A neutral Zr vacancy (site 5 of 5) in HfZr5NbN7 (space group R3m) (42-atom cell, from the pure elements) was studied in r²SCAN (remark: doubtful), where its formation energy equals 2.68 eV.

A neutral missing C atom in Mn₄ZnGaC₂ (space group P6̄m2, no. 187) (32-atom cell, from the pure elements) was studied in HSE06 (remark: doubtful: it includes the strain energy of another functional's geometry), where its formation energy equals -0.53 eV.

A neutral missing Ni atom (site 2 of 3) in Y₂Ni₄ZnAs₃ (space group P4̄m2, no. 115) (30-atom cell, from the pure elements) was studied in r²SCAN, where its formation energy equals 0.52 eV.

A neutral missing Ag atom (site 3 of 3) in Pd₂Ag₅ (space group C2/m, no. 12) (28-atom cell, Ag-rich) was studied in optB88-vdW (remark: doubtful: it includes the strain energy of another functional's geometry), where its formation energy equals 0.91 eV.

A neutral missing In atom in SrAu₄ZnIn (space group I4̄m2, no. 119) (28-atom cell, from the pure elements) was studied in MACE-MPA-0 (machine-learned potential), where its formation energy equals 0.89 eV.

A neutral Ni-on-Cu antisite in LaYNiCu (space group Amm2) (24-atom cell, from the pure elements) was studied in HSE06 (remark: doubtful: it includes the strain energy of another functional's geometry), where its formation energy equals -0.37 eV.

A neutral missing O atom (2-fold site) in zinc metatitanate (ZnTiO₃) (space group P1̄, no. 2) (30-atom cell, from the pure elements) was studied in PBEsol (remark: doubtful: a label or description may not fit the structure that was computed), where its formation energy equals 4.48 eV.

Within PET-OMat-S (machine-learned potential), neutral antisite Se on the Sn sublattice (next to 4 Se and 2 Te) in Sn₂Ge₃Se₄Te (space group Cm, no. 8) (30-atom cell, from the pure elements) is found to have a formation energy of 1.56 eV.

Within r2SCAN+rVV10, a neutral Ni-on-Mg antisite (6-fold site) in Mg3Ni4P4 (space group C2/m) (33-atom cell, from the pure elements) is found to have a formation energy of 1.22 eV.

Neutral antisite Ta on the Co sublattice (site 1 of 2) in TaCo₆Al (space group P6̄m2, no. 187) (24-atom cell, from the pure elements) was studied in N12 (remark: doubtful: it includes the strain energy of another functional's geometry), where its formation energy equals 0.09 eV.

Within PBEsol, a neutral missing Hf atom in Hf₂AlN (space group R3̄m, no. 166) (28-atom cell, from the pure elements) is found to have a formation energy of 2.82 eV.

A neutral missing Co atom in Sc₄IrCo₂ (space group R3̄m, no. 166) (28-atom cell, from the pure elements) was studied in MACE-MPA-0 (machine-learned potential), where its formation energy equals 0.98 eV.

A neutral missing Ge atom in SnGe₂SiO₈ (space group P2/m, no. 10) (48-atom cell, from the pure elements) was studied in SevenNet-l3i5 (machine-learned potential), where its formation energy equals 11.02 eV.

Within HSE06, a neutral Cu vacancy (3-fold site) in covellite CuS (space group P63/mmc) (36-atom cell, S-rich) (remark: doubtful: it includes the strain energy of another functional's geometry) is found to have a formation energy of 0.93 eV.

Within MACE-MPA-0 (machine-learned potential), neutral antisite Ni on the Al sublattice (next to 6 Al, 4 Co, 2 Ni and 2 Ru) in Ru₂Co₃NiAl₆ (space group Pmmm, no. 47) (24-atom cell, from the pure elements) is found to have a formation energy of 1.76 eV.

A neutral missing La atom in LaCu₄In (space group F4̄3m, no. 216) (24-atom cell, from the pure elements) was studied in r²SCAN, where its formation energy equals 2.25 eV.